Computed values

Compound & Symmetry & Functional & Atomic volume [Å^3/atom] \\
\hline
Cs4Mg2SnSi & Amm2 & PBEsol & 42.9 \\
InAl3O6 & Cm & PBEsol & 10.0 \\
Ga$_2$AuPd$_2$ & P4/mbm & PET-OMat-S (machine-learned potential) & 15.9 \\
BiY$_4$Mg$_3$ & R$\bar{3}$m & PET-MAD-S 1.6 (machine-learned potential) & 27.4 \\
HgZn2S3 & Imm2 & Stillinger-Weber (force field) & 21.4 \\
Sn$_2$RhLa & Cmcm & r²SCAN & 24.9 \\
Sr3CaZn4O8 & Pm & r²SCAN & 13.4 \\
In$_4$Au$_3$Ag$_5$Mg$_2$Ca$_2$ & Cm & r²SCAN & 20.3 \\
Ba2Au5Sb3 & P-4m2 & PBEsol & 26.6 \\
Ag$_2$Pd & Pnma & EAM (force field) & 16.5 \\
Ru3Ir & Pmmn & PBEsol & 13.5 \\
AgLaF$_4$ & P4/mmm & r²SCAN & 15.9 \\
Pt$_2$W$_3$Cr$_3$ & R32 & SevenNet-0 (machine-learned potential) & 14.6 \\
TiZrC & C2/m & PBEsol & 14.8 \\
Al$_6$Fe$_6$Cu$_3$Mn & C2 & PBEsol & 11.5 \\
MgZnGeO4 & Imma & SevenNet-l3i5 (machine-learned potential) & 10.6 \\
SrPdZnGe2 & I-4m2 & PBEsol & 19.3 \\
Zr$_6$SiGe$_5$ & C2 & PBEsol & 18.1 \\
ZnVSrF$_6$ & P312 & PET-OMat-S (machine-learned potential) & 15.2 \\
Ag$_2$Pt$_3$ & P$\bar{3}$m1 & PET-MAD-S 1.6 (machine-learned potential) & 16.0 \\
Mo$_2$C & Pnnm & PET-OMat-S (machine-learned potential) & 12.5 \\
AgRh$_2$Zr$_2$ & P4/mbm & PBEsol & 17.7 \\
Co$_2$Fe$_3$Mn & Cmmm & r²SCAN & 11.7 \\
Nb$_4$Ag$_3$CuO$_{12}$ & P1 & r²SCAN & 11.9 \\